Calculated properties

At the TPSS level, VInO3 [R3c] shows an optical reflectivity at a wavelength of 589 nm of 19.08 %, a n(589 nm) of 2.502, a k at 589 nm of 0.322, a n(193 nm) of 2.060 and a k at 193 nm of 1.423.
At the DFT (r2SCAN) level, Ga_Si in GeSiN2O [No. 9] (dopant: Ga, 25%) shows an optical reflectivity at a wavelength of 589 nm of 7.777 %, a n(589 nm) of 1.764, a k at 589 nm of 0.106, a n(193 nm) of 2.345 and a k at 193 nm of 0.467.
At the TPSS level, In4Au4Ag5Ni3 [No. 215] shows an optical reflectivity at a wavelength of 589 nm of 58.32 %, a n(589 nm) of 2.365 and a k at 589 nm of 3.372.
According to DFT (r2SCAN), Fe_Be in BeO [No. 136] (on 1 of 16 sublattice sites) has an optical reflectivity at a wavelength of 589 nm of 6.937 %, a n(589 nm) of 1.715, a k at 589 nm of 0.000, a n(193 nm) of 1.897 and a k at 193 nm of 0.146.
According to DFT (r2SCAN), Si_i^{×} in alpha-cristobalite SiO2 [No. 92] (supercell size: 24 atoms) has an optical reflectivity at a wavelength of 589 nm of 4.862 %, a n(589 nm) of 1.566, a k at 589 nm of 0.014, a n(193 nm) of 1.721 and a k at 193 nm of 0.183.
According to DFT (LDA), ZrS [No. 109] has an optical reflectivity at a wavelength of 589 nm of 47.60 %, a n(589 nm) of 3.379, a k at 589 nm of 2.573, a n(193 nm) of 2.574 and a k at 193 nm of 2.323.
At the DFT (PBEsol) level, NbTaBa2O6 [No. 225] shows an optical reflectivity at a wavelength of 589 nm of 3.242 % and a n(193 nm) of 1.531.
According to DFT (r2SCAN), Ge_P in Cu3PS4 [No. 121] (on 1 of 4 sublattice sites) has an optical reflectivity at a wavelength of 589 nm of 28.16 %, a n(589 nm) of 3.082, a k at 589 nm of 0.705, a n(193 nm) of 2.285 and a k at 193 nm of 1.521.
At the WC level, Heusler AlCu2Ti shows an optical reflectivity at a wavelength of 589 nm of 40.01 %, a n(589 nm) of 2.900, a k at 589 nm of 2.031, a n(193 nm) of 1.291 and a k at 193 nm of 2.373.
According to TPSSh, ZnYInGeN4 [C2] has an optical reflectivity at a wavelength of 589 nm of 20.36 %, a n(589 nm) of 2.645, a k at 589 nm of 0.002, a n(193 nm) of 2.444 and a k at 193 nm of 1.804.
According to DFT (r2SCAN), InAuNi2 [No. 225] has an optical reflectivity at a wavelength of 589 nm of 46.98 %, a n(589 nm) of 2.178, a k at 589 nm of 2.517 and a k at 193 nm of 2.026.
According to DFT (r2SCAN), In2AuCuZr2 [No. 115] has an optical reflectivity at a wavelength of 589 nm of 51.10 %, a n(589 nm) of 4.326, a k at 589 nm of 2.650 and a k at 193 nm of 2.280.
At the MS0 level, Ga4Rh4ZrHf3Mg4 [No. 215] (remark: doubtful: the k-mesh, or the interpolation on it, may be too coarse) shows an optical reflectivity at a wavelength of 589 nm of 41.68 %, a n(589 nm) of 3.142 and a k at 589 nm of 2.096.
At the DFT (r2SCAN) level, Cu4Zn2SnGeSe8 [Amm2] shows an optical reflectivity at a wavelength of 589 nm of 24.76 %, a n(589 nm) of 2.793, a k at 589 nm of 0.680, a n(193 nm) of 2.393 and a k at 193 nm of 1.884.
According to DFT (r2SCAN), PtB [Fmmm] has an optical reflectivity at a wavelength of 589 nm of 40.86 %, a n(589 nm) of 3.764, a k at 589 nm of 1.663 and a k at 193 nm of 1.935.
According to DFT (PBEsol), Cd2CaSbBr3 [No. 123] has an optical reflectivity at a wavelength of 589 nm of 24.80 %, a n(589 nm) of 2.702, a k at 589 nm of 0.818, a n(193 nm) of 1.486 and a k at 193 nm of 1.552.
At the DFT (r2SCAN) level, TiWSiGe3 [No. 5] shows an optical reflectivity at a wavelength of 589 nm of 54.51 %, a n(589 nm) of 4.326, a k at 589 nm of 3.109, a n(193 nm) of 1.995 and a k at 193 nm of 3.457.
At the rMS-RPBEl level, Nb2TiGe2 [No. 127] shows an optical reflectivity at a wavelength of 589 nm of 51.07 %, a n(589 nm) of 3.158, a k at 589 nm of 2.920, a n(193 nm) of 2.067 and a k at 193 nm of 2.712.
At the DFT (PBEsol) level, Ga5AlHf2 [No. 65] shows an optical reflectivity at a wavelength of 589 nm of 57.45 %, a n(589 nm) of 5.577, a k at 589 nm of 3.027, a n(193 nm) of 1.002 and a k at 193 nm of 2.829.
According to TASK, Mo_Sc in Sc4C3 [No. 220] (on 1 of 16 sublattice sites) has an optical reflectivity at a wavelength of 589 nm of 40.91 %, a n(589 nm) of 4.095, a k at 589 nm of 1.326, a n(193 nm) of 2.030 and a k at 193 nm of 1.697.
According to DFT (r2SCAN), Pt3Al [P4/mbm] has an optical reflectivity at a wavelength of 589 nm of 58.88 %, a n(589 nm) of 4.259, a k at 589 nm of 3.711, a n(193 nm) of 1.802 and a k at 193 nm of 1.651.
At the r2SCAN+rVV10 level, Zr3O4 [No. 69] shows an optical reflectivity at a wavelength of 589 nm of 69.68 %, a n(589 nm) of 1.683, a k at 589 nm of 3.873, a n(193 nm) of 2.071 and a k at 193 nm of 0.555.
According to DFT (PBEsol), CoBaSeSO8 [No. 8] has an optical reflectivity at a wavelength of 589 nm of 11.50 %, a n(589 nm) of 2.025, a k at 589 nm of 0.041, a n(193 nm) of 1.903 and a k at 193 nm of 0.394.
At the DFT (PBEsol) level, Ru2FeSc3Si3 [No. 38] shows an optical reflectivity at a wavelength of 589 nm of 49.54 %, a n(589 nm) of 3.934, a k at 589 nm of 2.615, a n(193 nm) of 1.740 and a k at 193 nm of 2.110.